GGA-PBEsol run on Ga5YN6 in Cm finished: mean distance from the Y site to its 4 nearest neighbours = 2.173 Å
MACE-MPA-0 (machine-learned potential) run on cesium gold aluminum iodide Cs2AuAlI6 in P4/mmm, no. 123 finished: shear modulus (Hill average) = 8.35 GPa, Young's modulus (Hill average) = 21.76 GPa, elastic constant C11 = 38.30 GPa, elastic constant C12 = 15.34 GPa, elastic constant C13 = 10.15 GPa, elastic constant C33 = 24.36 GPa
MACE-MPA-0 (machine-learned potential) run on Ga2AlBAs4 in Pm, no. 6 finished: volume = 21.1 Å³/atom
HSE03 run on ordered CoW0.5Mo0.5O4 in P2, no. 3, uniaxial strain ε = -3.6% along [100] finished: largest spin moment on one atom = 2.700 μB